Simulation summary

* a shorted capacitor of polar (Pca21) Hf0.5Zr0.5O2 (001) between Mo(110) electrodes, 8 cation planes thick, ordered alloy, bcc Mo strained to fit the film, abrupt single-domain model, polarization counted from cubic fluorite, with 1/2 O removed and 1/2 F added for each outermost cation at its top interface: r2SCAN+rVV10 (remark: not checked against measurements) difference in average electron barrier height of the two interfaces (polarization up minus down) 0.10 eV, energy of the up-polarized state relative to the down-polarized state -0.14 J/m^2, top-electrode voltage at which both polarization states are equally stable (to first order) 0.13 V